Simulation summary

Crystal	Symmetry	Case	expt.	Method	Remark	Result
NiFe	I41/amd	-	Fe0.5Ni0.5 (alloy, Fm-3m): ordered moment = 2.54 μB (single crystal, for Fe, 300 K, disordered, neutron scattering)	HSE12s	-	average DOS within approximately ±0.2 eV of the Fermi level 0.281 states/eV per atom; DOS spin polarization near E_F -29.55 %; largest on-site spin moment 3.477 μB
Fe5Co (11-20)	P-3m1	5.9 Å thin film	-	HSE	-	average DOS within approximately ±0.2 eV of the Fermi level 0.325 states/eV per atom; DOS spin polarization near E_F -31.44 %; largest on-site spin moment 3.180 μB
La3Ga3Ge	Imm2	(010) surface, 4.4 Å film	-	GGA-PBEsol	-	average DOS within approximately ±0.2 eV of the Fermi level 0.792 states/eV per atom
CaScSe2 (10-10)	R-3m	3.4 Å thin film	-	SOGGA	-	average DOS within approximately ±0.2 eV of the Fermi level 0.851 states/eV per atom
Pd7Au3 (110)	C2/m	7.6 Å thin film	-	v2-sregTM	-	average DOS within approximately ±0.2 eV of the Fermi level 1.447 states/eV per atom
CoNiCu4 (11-20)	P3m1	6.2 Å thin film	-	HSE	-	average DOS within approximately ±0.2 eV of the Fermi level 0.201 states/eV per atom; DOS spin polarization near E_F -9.09 %; largest on-site spin moment 2.249 μB
Ba2LaAu	P4mm	-	-	r2SCAN+rVV10	-	average DOS within approximately ±0.2 eV of the Fermi level 1.287 states/eV per atom; mean Fermi speed 2.783 10⁵ m/s
Sc4Pd2Ag (0001)	R-3m	14.8 Å thin film	-	MGGAC	-	average DOS within approximately ±0.2 eV of the Fermi level 0.874 states/eV per atom
BaMg5Pt2	Immm	(100) surface, 10.8 Å film	-	r2SCAN+SOC	doubtful	average DOS within approximately ±0.2 eV of the Fermi level 0.448 states/eV per atom
ScInAl (11-20)	P-6m2	7.0 Å thin film	-	WC	doubtful	average DOS within approximately ±0.2 eV of the Fermi level 0.741 states/eV per atom
PdNi4	-	(110) film, ≈8-Å-thick layer, film plane {210} in the underlying cubic frame, outermost Ni exchanged for Pt	-	r²SCAN	-	average DOS within approximately ±0.2 eV of the Fermi level 1.119 states/eV per atom; DOS spin polarization near E_F -70.26 %; largest on-site spin moment 0.969 μB
ZrTi2Nb6	C2/m	(100) surface, 9.6 Å film	-	HSE12s+SOC	-	average DOS within approximately ±0.2 eV of the Fermi level 1.056 states/eV per atom
Zr5S2	C2/c	(001) surface, 12.7 Å film	-	GGA-PBEsol	-	average DOS within approximately ±0.2 eV of the Fermi level 0.853 states/eV per atom
Au3Ga2Al	-	(001) film, thickness ≈ 10 Å, indexed as {001} in the underlying tetragonal cell, Pt substituted for the outermost Au	-	HSE12	-	average DOS within approximately ±0.2 eV of the Fermi level 0.260 states/eV per atom
Cu7Al3 (110)	C2/m	14.3 Å thin film	-	HSE	-	average DOS within approximately ±0.2 eV of the Fermi level 0.228 states/eV per atom
Ti4NiZn	P4/mmm	-	-	GGA-PBEsol	-	average DOS within approximately ±0.2 eV of the Fermi level 0.822 states/eV per atom; polycrystalline shear modulus in the Voigt-Reuss-Hill approximation 54.88 GPa; Young's modulus (Voigt–Reuss–Hill average) 145.2 GPa; C11 213.1 GPa; C12 86.35 GPa; C13 120.8 GPa